At the harmonic transition-state theory on rev-vdW-DF2 level, the reaction W((CH3)3CN)(N(CH3)2)2* → W((CH3)3CN)(N(CH3)2)* + N(CH3)2* on Si-terminated tetragonal WSi2(112) (remark: this method missed its lab check on barriers; the barrier may be too low, as DFT didn't follow the whole path) shows a log10 k_fwd (s⁻¹) at 200 °C of 11.7, a log10 k_fwd (s⁻¹) at 300 °C of 12.0, a log10 k_fwd (s⁻¹) at 400 °C of 12.2 and a lg(k_rev/s⁻¹) at 300 °C, site-normalised, unit coverages of 4.6. According to r²SCAN+rVV10//rev-vdW-DF2, solid Ga(dmap)2Cl (molecular crystal, space group P-1, 2 formula units per primitive cell) (remark: the same calculation in rev-vdW-DF2 missed its lab check on differences between like compounds; melting and decomposition are ignored) has a log10 VP (Pa, 25 °C) of -3.7, a log10 VP (Pa, 75 °C) of -0.8, a log10 VP (Pa, 125 °C) of 1.4, a log10 VP (Pa, 175 °C) of 3.1 and a T_sub(P_vap = 1 Torr) of 419 K. At the transition-state theory on rev-vdW-DF2//r²SCAN+rVV10 level, tetrakis(dimethylamido)molybdenum adsorbed on a full inhibitor layer of (dimethylamino)trimethylsilane (bound by SiMe3(NMe2) → SiC5H14N* + ½ H2; 2.0 per nm²) on Mo(110) (clean surface) (surface cell area 1.54 nm², p = 10 Pa) (remark: not checked against measurements; with estimated vibrations) shows a log10 of the equilibrium site occupancy (fraction of sites) by the intact molecule at 250 °C, neglecting reactions of -10.4. At the r²SCAN level, H_i defect in amorphous In-Ga oxide, cation ratio In:Ga = 3:1 (charge -1, H bonded to an O whose In neighbours lie at 2.10 and 2.24 Å, next O at 1.81 Å from the H) (remark: a learned potential made the glass; this method's wavenumbers just missed their lab check) shows a harmonic O-H stretching frequency of 3364 cm^-1, a R_O-H of 0.982 Å and a Bader net charge on hydrogen of 0.59 e. According to r²SCAN+rVV10, wurtzite Al0.67Sc0.33N with B on 16.7% of the cation sites ((0001) film at 0% biaxial strain, one quasi-random Al24Sc16B8N48 cell) has an effective coordination number around N of 2.8 and an average bond distance of N to its bonded neighbors of 1.782 Å. At the HSE level, a vacancy of O next to a vacancy of O in monoclinic ZrO2 [P21/c] (charge +1, spin 1/2, on the O site with 4 Zr at a mean 2.21 Å and the O site with 3 Zr at a mean 2.09 Å, about C1 symmetry, nucleus: Zr with 7 O at 2.06 to 2.27 Å, 3.41 Å from the atom with the most spin) (remark: hardly checked against measurements for such a metal; much of the isotropic part may be the PAW potential's error; the isotropic part is numerically unsure by about 3 MHz; the orbital term is left out, and may be large; the isotropic part lacks core polarization) shows an isotropic ⁹¹Zr HFCC of -6.98 MHz. At the transition-state theory on optB88-vdW//r²SCAN+rVV10 level, the reaction RuO3(OH)* + H2 → RuHO3* + H2O on Cu2O(100) with 5.6 bridging OH per nm² (a model of copper's native oxide), carrying the product of O-H* + RuO4 → O-RuO3(OH)* (surface cell area 1.43 nm², p = 10 Pa) (remark: not checked against measurements; a higher saddle may lie on the way; a lower path may exist; a spin crossing wasn't calculated; its electronic state is in doubt; the precursor's own reaction is doubtful; with estimated vibrations) shows a log10 of the site-normalised net rate (s⁻¹) at 150 °C, parallel reactions not considered of -12.2, a log10 of the site-normalised net rate (s⁻¹) at 250 °C, parallel reactions not considered of -9.3, a log10 of the site-normalised net rate (s⁻¹) at 350 °C, parallel reactions not considered of -7.4 and a log10 of the site-normalised net rate (s⁻¹) at 450 °C, parallel reactions not considered of -6.0. At the rev-vdW-DF2 level, atomic H adsorbed on Ni/Si-terminated NiSi(111) precovered with 2.6 H per nm² (periodic surface cell of 1.54 square nanometres) (remark: this method missed its lab check on clean surfaces; the layer rearranges into a higher form than its reference, and a lower one may exist) shows a formation energy relative to H2(g) of -0.22 eV. According to HSE06 on r²SCAN geometries, an In atom (with a share of the trapped electrons; neighbours O at 2.12, 2.17, 2.19, 2.36 and 2.41 Å; nearest metal In at 3.04 Å; 3.37 Å from the defect) at interstitial H (charge -1; as a hydroxyl; nearest metals In at 2.5 Å, In at 2.6 Å, In at 2.7 Å, Zn at 2.8 Å and In at 2.8 Å) in a-InGaZnO (In:Ga:Zn = 3:1:1) (remark: such values missed their lab check, which had only other elements; a learned potential made the glass; metals trap two of the electrons, and in HSE06 such forms are almost never as stable as charge +1; includes a lasting rearrangement of the glass) has a ¹¹⁵In NMR quadrupolar coupling parameter C_Q of -228 MHz and an asymmetry parameter of the nuclear quadrupole interaction of 0.27. At the HSE level, interstitial-type O defect near the boundary of non-crystalline HfO2 on non-crystalline InGaZnO4 (a-HfO2 side, 3.9 Å from interface 1, nearest neighbors 3 Hf and 1 O (q = +2), 3 Hf (q = -2)) (remark: one site in one model) shows a net spin moment, q = 0 of 0.00 μB, a d(O–O), shortest bond of the O atom, q = 0 of 1.443 Å and a Q(O) from IAO analysis, charge state 0 of -0.44 e. According to scalar-relativistic MP2, an isolated pair of neutral Mn and Lu atoms (lowest electronic state found, relative to the separate atoms) (remark: not checked against measurements) has a pair interaction energy at an interatomic distance of 1.1 Å of 66.08 eV, a pair interaction energy at an interatomic distance of 2 Å of 0.313 eV and a pair interaction energy at an interatomic distance of 2.2 Å of 1.566 eV. According to ωB97M-V//ωB97X-D3(BJ), gaseous PH2Cl (name: chlorophosphine) has an ionisation energy (vertical) of 10.24 eV. At the rev-vdW-DF2 level, the band of the scissor of NH2 bonded to Si (5 modes per cell) at the reacting site before the step Mo(CO)6 → Mo(CO)5* + CO on β-Si3N4(0001) with 6.0 NH2 and 6.0 NH per nm² (1.5 nm² cell) (remark: such values missed their lab check in r2SCAN+rVV10) shows an intensity-weighted average harmonic wavenumber of 1480 cm^-1. According to detailed balance with unit sticking on rev-vdW-DF2, N2 on the Al-terminated (100) surface of RuAl (remark: this method missed its lab check on binding energies) has a log10(k_des/s⁻¹) at 200 °C of 9.8, a log10(k_des/s⁻¹) at 300 °C of 11.1 and a log10(k_des/s⁻¹) at 400 °C of 11.9. At the ωB97X-D3(BJ) level, the transition state of the gas-phase protolysis Ir(EtCp)(chd) + HCOOH → Ir(HCOO)(chd) + EtCpH (singlet path; EtCpH: 1-ethylcyclopentadiene, chd: 1,3-cyclohexadiene) shows a distance between the H and C atoms of the bond being made of 1.39 Å and a BO_Mayer(H–C) of the forming bond of 0.45. At the r²SCAN level, an O atom (bonded to 2 In and 2 Zn; 3.28 Å from the defect) at interstitial H (charge -1; as a hydroxyl; nearest metals Zn at 2.5 Å, Zn at 2.6 Å, Zn at 2.6 Å, In at 2.9 Å and In at 2.9 Å) in a-InGaZnO (In:Ga:Zn = 5:1:3) (remark: not checked against measurements; a learned potential made the glass; metals trap two of the electrons, and in HSE06 such forms are almost never as stable as charge +1; includes a lasting rearrangement of the glass; without the cell's charged background, about 0.2 eV higher per unit of positive charge; with the core hole its sign may differ) shows an initial-state ΔBE(O 1s) vs. the O mean in the defect-free film of -0.06 eV and an O 1s BE shift (initial state only, same atom, defective minus pristine) of -0.06 eV.